Simulation summary

O3-based thermal ALD of ruthenium from [Ru(η⁵-2,4-Me2C5H5)2] on Ru(10-15), doses: 10 Pa for 2 s then 100 Pa for 10 s, with 5 s purges, dmpd: 2,4-dimethylpentadienyl | a mean-field microkinetic model on optB88-vdW//rev-vdW-DF2 (worse than guessing on published processes) (remark: this model missed its lab check; every site acts as a step edge in the model; the precursor already loosens a ligand as it lands; the model has no sink for the precursor's carbon, so any that stays limits growth; no sign that the precursor is stable; saturation is unsure, as dense layers rebuild the surface) | highest temperature of the ALD window, scanned from 50 to 400 °C 400 °C
thermal ALD of iridium on (211)-oriented iridium by sequential exposure to Ir(C2H4)2(acetylacetonate) and NH3, doses: 10 Pa for 2 s then 100 Pa for 10 s, with 5 s purges, acac: acetylacetonate | a mean-field microkinetic model on r2SCAN+rVV10//rev-vdW-DF2 (worse than guessing on published processes) (remark: this model missed its lab check; every site acts as a step edge in the model; the model has no sink for the precursor's carbon, so any that stays limits growth; no sign that the precursor is stable) | highest temperature of the ALD window, scanned from 50 to 400 °C 400 °C
thermal ALD of Rh on Rh(100) from Rh(acac)(cod), then O3, then H2, doses: 10 Pa for 2 s then 100 Pa for 10 s then 100 Pa for 10 s, with 5 s purges, acac: acetylacetonate, cod: 1,5-cyclooctadiene | a mean-field microkinetic model on r2SCAN+rVV10//rev-vdW-DF2 (worse than guessing on published processes) (remark: this model missed its lab check; the model has no sink for the precursor's carbon, so any that stays limits growth; no sign that the precursor is stable; saturation is unsure, as dense layers rebuild the surface) | highest temperature of the ALD window, scanned from 50 to 400 °C 400 °C